At the SOGGA level, HfTaNbC3 [No. 99] shows a N(E) within ~0.4 eV of E_F of 0.295 states/eV per atom.
According to PBEsol, ScCoIr2B2 [No. 66] has a N(E) within ~0.4 eV of E_F of 0.456 states/eV per atom.